{"compound": "isolated slab with 8 metal-atom layers built from bulk ferroelectric Pca21 ZrO2 in the (101) orientation", "system": "polar c axis, -3% in-plane biaxial strain, 1 OH⁻ on the P+ face and 1 H⁺ on the P− face per 35 Å²", "method": "PBEsol on r2SCAN+rVV10 geometries", "remark": "not checked against measurements; sensitive to the arrangement of H", "vacuum level at the polarization's positive face minus that at its negative face [eV]": -0.08}
{"compound": "AsGa", "system": "diffusion of gallium-site tin via gallium vacancies, path: the lowest for long-range travel, charge -2", "method": "r2SCAN", "remark": "a rival form or path lies close; this method missed its lab check", "migration volume (positive if pressure raises the barrier) [Å³]": 2.2, "slope of the migration barrier with tensile biaxial strain in the (001) plane (minimum over orientations) [meV/%]": -63, "slope of the migration barrier with tensile biaxial strain in the (001) plane (maximum over orientations) [meV/%]": 76, "slope of the migration barrier with tensile strain under uniaxial stress along [110] (minimum over orientations) [meV/%]": -33, "slope of the migration barrier with tensile strain under uniaxial stress along [110] (maximum over orientations) [meV/%]": 53}
{"compound": "gaseous SiFClI⁺", "system": "singlet, cation of: chlorofluoroiodosilyl radical", "method": "ωB97X-D3(BJ)", "harmonic wavenumber (mode 1 of 6 in ascending order) [cm-1]": 144, "harmonic wavenumber (mode 2 of 6 in ascending order) [cm-1]": 229, "harmonic wavenumber (mode 3 of 6 in ascending order) [cm-1]": 249, "harmonic wavenumber (mode 4 of 6 in ascending order) [cm-1]": 396, "harmonic wavenumber (mode 5 of 6 in ascending order) [cm-1]": 724, "harmonic wavenumber (mode 6 of 6 in ascending order) [cm-1]": 1039}
{"compound": "AlN", "system": "interstitial carbon atom, charge +1, spin 1/2, about Cs symmetry, nucleus: Al with 3 N at 1.85 to 1.86 Å and 1 C at 1.95 Å, 2.72 Å from the atom with the most spin, mean of 2 alike", "method": "HSE06", "remark": "the isotropic part lacks core polarization", "principal ²⁷Al hyperfine value (smallest in size) [MHz]": 115, "principal ²⁷Al hyperfine value (middle in size) [MHz]": 115, "principal ²⁷Al hyperfine value (largest in size) [MHz]": 160}
{"compound": "Si2W", "system": "step along [001] on the (110) surface, C11b structure, unreconstructed, one layer high, from the vicinal (530) surface with terraces 9.1 Å wide", "method": "PBEsol", "lowering of the step energy by relaxation (per period) [meV]": 162, "number of missing neighbours per period (within 3.13 Å, beyond the terraces')": 6, "step period [Å]": 7.82, "step height [Å]": 2.27}
{"compound": "an extra Cu atom in fluorosilicate glass (SiOF) with 7% F", "system": "charge +2, Fermi level at mid-gap, mean over cells' lowest sites", "method": "PBEsol on r2SCAN geometries", "remark": "not checked against measurements; the glass is a bond-switching model", "solution energy (against bulk Cu) [eV]": 5.45, "solution energy (against a free Cu atom) [eV]": 1.37}
{"compound": "LaScO3 with the perovskite structure", "system": "biaxially strained (001) film, ε = +1%, space group P21/m", "method": "DD-PBE0 on r2SCAN+rVV10 geometries", "remark": "not checked against measurements", "calculated band gap [eV]": 6.05}
{"compound": "clean Ge(001)-2x1", "system": "neutral Sn atom on Ge's site, cell cross-section 1.28 nm² parallel to the surface", "method": "r2SCAN+rVV10", "mean length of the Sn atom's bonds to the host (in the top atomic layer) [Å]": 2.73, "mean length of the Sn atom's bonds to the host (in the second atomic layer) [Å]": 2.65, "mean length of the Sn atom's bonds to the host (in the third atomic layer (between the dimer rows)) [Å]": 2.62, "mean length of the Sn atom's bonds to the host (in the fourth atomic layer (between the dimer rows)) [Å]": 2.61, "mean length of the Sn atom's bonds to the host (in the fourth atomic layer (under a dimer row)) [Å]": 2.59, "mean length of the Sn atom's bonds to the host (in the sixth atomic layer) [Å]": 2.59}
{"compound": "NH3 on hydroxylated anatase TiO2(001) with 4.7 terminal OH per nm²", "system": "coverage 0.78 per nm², reacted: NH4 (with H from the surface, unbound)", "method": "HSE06-D3//r2SCAN+rVV10", "remark": "not checked against measurements; the real surface's reconstruction is left out; other products may be lower", "reactive adsorption energy from the gas (negative if exothermic) [eV]": -0.91}
{"compound": "a 5-atom Ir cluster on bare RuO2(110)", "system": "lowest form found, unreacted with the surface", "method": "PBEsol", "remark": "the same calculation in r2SCAN+rVV10 missed its lab check; rests on an intact structure that is metastable against reacting with the surface; the slab's magnetism may be an artefact", "binding energy per atom against isolated adatoms (positive if bound) [eV]": 1.80, "energy to detach one atom as an isolated adatom [eV]": 2.56, "energy to split into adsorbed clusters of 3 and 2 atoms [eV]": 3.99}
{"compound": "reaction Zn(Me-amd)* → Zn* + Me-amd* on Ni(111)", "system": "Me-amd: N,N'-dimethylacetamidinate", "method": "harmonic transition-state theory on rev-vdW-DF2", "remark": "this method missed its lab check on barriers", "log10 of the forward rate constant in s⁻¹ (200 °C)": 10.4, "log10 of the forward rate constant in s⁻¹ (300 °C)": 10.6, "log10 of the forward rate constant in s⁻¹ (400 °C)": 10.7, "log10 of the backward rate constant in s⁻¹ (300 °C, per site at unit coverages)": 7.0}
{"compound": "amorphous indium gallium zinc oxide with an atomic ratio of In:Ga:Zn = 3:1:2", "system": "In atom (with a share of the trapped electrons; neighbours O at 2.08, 2.16, 2.17 and 2.57 Å; nearest metal Zn at 3.14 Å; 3.02 Å from the defect) at interstitial H (charge -1; as a hydroxyl; nearest metals Zn at 2.5 Å, Ga at 2.9 Å, In at 2.9 Å, Ga at 2.9 Å and In at 3.0 Å)", "method": "r2SCAN", "remark": "a learned potential made the glass; it may ionize in a larger cell; metals trap two of the electrons, and in HSE06 such forms are almost never as stable as charge +1", "gain of s electrons in the atom's sphere (relative to the same atom without the defect)": 0.18}
{"compound": "the first intermediate in the aqueous cleavage of the Ge-O bond of Ge(OH)3-OGe(OH)3 (a cluster model of GeO2) by H2SO4", "system": "3 further explicit waters, etchant at 1 mol/L, its parts already together, associative path; at this point: adduct", "method": "ωB97M-V/SMD//B3LYP-D4", "Ge-O Wiberg bond order (bond to the leaving group)": 0.72, "intrinsic atomic orbital charge on the central Ge [e]": 1.75, "intrinsic atomic orbital charge on the leaving O [e]": -0.93}
{"compound": "InGaZnO4 (amorphous, low density, 5.53 g/cm³)", "system": "O atom (of a hydroxyl; neighbours Zn at 1.91 Å (which has 4 O), Zn at 1.97 Å (3 O); H at 1.002 Å; 1.0 Å from the defect) at interstitial H (charge -1; as a hydroxyl; nearest metals Zn at 2.4 Å, Zn at 2.5 Å, Zn at 2.7 Å, In at 3.2 Å and Ga at 3.3 Å)", "method": "HSE06 ΔSCF on r2SCAN geometries", "remark": "a learned potential made the glass; it may ionize in a larger cell; metals trap two of the electrons, and in HSE06 such forms are almost never as stable as charge +1; includes a lasting rearrangement of the glass; without the cell's charged background, about 0.2 eV higher per unit of positive charge", "core-level O 1s binding-energy shift (relative to its element's mean in the defect-free film) [eV]": 0.37}
{"compound": "a-HfO2 (6.7 OH/nm²) after the reaction O-H* + Ru(EtCp)2 → O-Ru(EtCp)* + EtCpH", "system": "reaction Ru(EtCp)* + H2 → RuH(EtCp)* + H* (with that H on an atom that held the fragment), cell footprint 1.19 nm²", "method": "rev-vdW-DF2//r2SCAN+rVV10", "remark": "not checked against measurements; one patch of a glass that a learned potential made; the adsorbed molecule has a nearly broken bond; the reference surface relaxed to a lower form", "activation barrier (from the adsorbed state) [eV]": 0.75}
{"compound": "Cl atom adsorbed on the surface of a freestanding 1T-ZrSe2 monolayer", "method": "HSE06", "remark": "a shallow level, mostly set by the cell's size; depends on the cell's size; one charge is never the lowest in HSE06 (negative U); such values missed their lab check", "transition level above valence band (0/-1) [eV]": 0.19, "transition level below conduction band (0/-1) [eV]": 1.02, "transition level relative to the vacuum level (0/-1) [eV]": -5.99}
{"compound": "Ti", "space_group": "P63/mmc", "system": "close-packed steps (A and B in turn) on the (0001) surface, unreconstructed, one layer high, from the vicinal (01-19) surface with terraces 11.3 Å wide, mean of two alternating steps", "method": "r2SCAN+rVV10 on rescaled PBEsol geometries", "remark": "this method missed its lab check; run without spin, though a magnetic state lies lower", "step formation energy per period [meV]": 226, "step formation energy per length [meV/Å]": 77.1}
{"compound": "gas-phase reaction SiH3(tBu) → SiH4 + Me2C=CH2", "method": "transition-state theory on PBE0-D3(BJ)", "remark": "not checked against measurements", "log10 of the high-pressure rate constant in s⁻¹ (200 °C)": -24.9, "log10 of the high-pressure rate constant in s⁻¹ (300 °C)": -18.2, "log10 of the high-pressure rate constant in s⁻¹ (400 °C)": -13.5}
{"compound": "α-cristobalite SiO2(101) with 4.9 single silanols per nm²", "system": "O atom (in C2H6GaO; bonded to H and Ga; accepting an H bond from O) of the adsorbed product of the step O-GaEt2* + H2O → O-GaEt(OH)* + C2H6 (earlier: GaEt3 binds at O-H and loses Et as C2H6), coverage 0.61 per nm²", "method": "r2SCAN on r2SCAN+rVV10 geometries", "remark": "the product may have lower forms", "Bader charge of O (ground state) [e]": -1.27, "Bader charge of O (with the core hole, counting its charge) [e]": -0.75, "adsorbate's gain of Bader electrons with the core hole (which overstates the charge transfer)": 0.15}
{"compound": "reaction of Si(OH)F2–OSi(OH)3 (model compound for SiO2) with HF and the H3O⁺ ion that cleaves the Si–O linkage in water", "system": "3 extra explicit H2O, [preassociated etchant] = 1 M, associative mechanism", "method": "ωB97M-V/C-PCM//B3LYP-D4", "remark": "this method missed its lab check", "Gibbs energy of the product complex relative to the separated reactants (25 °C) [kJ/mol]": 36.8}
{"compound": "dissociation of adsorbed Si2H6 into adsorbed SiH3SiH2 and H on Mo/Si-terminated tetragonal MoSi2(110)", "method": "optB88-vdW//rev-vdW-DF2", "remark": "not checked against measurements; an adsorbate has partly split", "reaction energy (each species adsorbed separately) [eV]": -0.24}
{"compound": "reaction Co(Me-amd)2* → Co(CH3NC(CH3)NCH2)(Me-amd)* + H* on Co/Si-terminated CoSi(100)", "system": "Me-amd: N,N'-dimethylacetamidinate", "method": "RPBE//rev-vdW-DF2", "remark": "this method puts whole depositions too far uphill", "reaction energy (each species adsorbed separately) [eV]": 0.54}
{"compound": "ordered Hf0.5Zr0.5O2", "space_group": "Pc", "system": "tungsten-on-hafnium substitution, overall spin moment 3 μB when the defect charge is -1, 2 μB when it is -2", "method": "r2SCAN", "remark": "one charge is never the lowest (negative U); such energies were too low in their lab check", "vertical photoionization energy (electron release from charge -2) [eV]": 1.49}
{"compound": "two-atom system of uncharged Zr and Rh in free space", "system": "lowest electronic state found, classical scattering, repulsive part of the potential, vs. center-of-mass energy", "method": "scalar-relativistic ωB97M-V", "remark": "not checked against measurements", "momentum-transfer cross section (at 100 eV) [Å²]": 4.42, "momentum-transfer cross section (at 300 eV) [Å²]": 2.98, "momentum-transfer cross section (at 1000 eV) [Å²]": 1.75, "momentum-transfer cross section (at 3000 eV) [Å²]": 0.928}